r2SCAN meta-GGA run on GaAl3B2As6 in P3m1, Te replacing As (site 6 of 6), 1-in-18 replacement finished: theoretical maximum bandgap in the neighbourhood of the Fermi energy = 0.600 eV, theoretical HOMO-LUMO energy gap ΔE_HL = 0.000 eV
DFT (PBEsol) run on wurtzite lithium bromide, (10-10) face, 10.7 Å thick finished: electron affinity χ = 2.19 eV
HSE06 hybrid DFT run on ZrTaN3 in Pnma finished: theoretical maximum bandgap in the neighbourhood of the Fermi energy = 0.493 eV, theoretical HOMO-LUMO energy gap ΔE_HL = 0.493 eV
DFT (PBEsol) run on KAuTe2 in P4/mbm finished: ΔE_f = -0.47 eV per atom
optB88-vdW run on Mg3YRhNi7 in Cm, Ca substituting for Mg (next to 1 Mg, 9 Ni, 3 Rh and 3 Y), 1 in 9 (remark: doubtful: it includes the strain energy of another functional's geometry) finished: energy of substitution = -0.19 eV
HSEsol run on NbMoS2Se2, P substituting for S (next to 1 Mo and 2 Nb) in a sheet, 1 in 12 (remark: doubtful) finished: E_vac − E_F = 5.79 eV
r2SCAN meta-GGA run on BaSrNCl in R3m finished: ΔE_f = -1.64 eV per atom
DFT (PBEsol) run on SrSnO3 (strontium stannate) in Imma, Ba replacing Sr, x_Ba = 25% finished: threshold energy for strong absorption (10 per micrometer) = 3.168 eV, reflectivity at 589 nm = 16.36 %, RI at 589 nm = 2.357, extinction coefficient k at 589 nm = 0.057, RI at 193 nm = 2.475, extinction coefficient k at 193 nm = 0.808
r2SCAN meta-GGA run on Hf2Zr2Ti3N7 in R3m finished: unit-cell edge length a = 3.136 angstrom, c-axis length = 53.55 angstrom
vdW-DF-C09 run on CdSnS2 in P4/mmm, In replacing Sn, 1-in-8 replacement finished: energy of substitution = -0.01 eV
r2SCAN meta-GGA run on ZrCoSi in Pnma, (100) face, 9.6 Å thick finished: E_vac − E_F = 4.78 eV
DFT (PBEsol) run on WRu12 in Im-3, (001) face, 7.1 Å thick finished: specific surface energy = 3.03 J/m^2
r2SCAN+rVV10 run on RbKMn2Cl6 in Cmmm (remark: doubtful: it includes the strain energy of another functional's geometry) finished: mixing energy relative to KMnCl3 and RbMnCl3 in the P4/mbm structure = 3.097 meV per atom
DFT (PBEsol) run on W2Mo13 in P-1, (010) face, 12.8 Å thick finished: theoretical band gap = 0.00 eV
r2SCAN+D3(BJ) run on MgZn2O3 in Pm, neutral O vacancy (site 2 of 6), 24-atom host supercell, chemical potentials taken from the elemental phases finished: E_form = 4.67 eV
SevenNet-0 (machine-learned potential) run on ordered V3As0.25P0.75 in Fm-3 finished: v_t (polycrystal) = 2.817 km s⁻¹, elastic-constant Debye temperature T_D = 404.1 K